Calculated properties

Crystal & Space group & Case & Functional & Remark & Result \\
\hline
low-density non-crystalline InGaZnO$_4$ (mass density 5.24 g/cm³) & - & O atom (neighbours Ga at 2.05 Å (which has 5 O), In at 2.16 Å (5 O), In at 2.21 Å (4 O), In at 2.23 Å (5 O); 2.44 Å from the defect) at an O vacancy (charge 0; the missing O was bonded to 2 In and 1 Ga; nearest metals In at 2.4 Å, In at 2.5 Å, Ga at 3.1 Å, Ga at 3.4 Å and In at 3.5 Å) & LAK on r2SCAN geometries & such values missed their lab check; a learned potential made the glass & quadrupole coupling C_Q of ¹⁷O 1.13 MHz; field-gradient asymmetry η 0.78 \\
Ta((CH3)3CN)(N(CH3)2)2 adsorbed on Al-terminated Al3Ta(110) & - & - & optB88-vdW//rev-vdW-DF2 & the same calculation in rev-vdW-DF2 missed its lab check & formation energy (against Ta(s), CH4(g), NH3(g) and H2(g)) 3.53 eV \\
AlH2Cp adsorbed on Al-terminated γ-TiAl(110) & - & - & rev-vdW-DF2 & a bond is so stretched that an adsorbate may be little more than its pieces; some starts fell apart, so it may be short-lived & shortest bond from adsorbate Al to surface Ti 2.60 Å; shortest bond from adsorbate Al to surface Al 2.76 Å; shortest bond from adsorbate H to surface Ti 1.84 Å; shortest bond from adsorbate H to surface Al 1.76 Å; longest Al-C bond length within the adsorbate 2.48 Å; longest C-C bond length within the adsorbate 1.46 Å \\
rhodium silicide Rh$_2$Si & Pnma, orthorhombic & $\mathrm{V_{Si}}$ & r2SCAN & - & relaxation volume (192-site supercell) -6.2 Å³; distance from the vacant site to the nearest Rh atom 2.28 Å \\